Calculated properties

PbAu2Ca2 in P4/mbm, +2% uniaxial deformation along [110], cell otherwise fixed by DFT (r2SCAN) → density of states within about 0.2 eV of the Fermi level 0.403 states/eV per atom, uniaxial stress, positive in tension 1.649 GPa
IrMoGe in P4/nmm by DFT (PBEsol) → density of states within about 0.2 eV of the Fermi level 0.843 states/eV per atom